Calculated properties

Compound	Symmetry	Method	Density of states within about 0.4 eV of the Fermi level [states/eV per atom]	Energy of mixing from Li9Ge4 and Li9Si4 in the P63/mmc structure [meV/atom]
Li$_{18}$Si$_3$Ge$_5$	P3m1, #156	PW91	0.203	3.033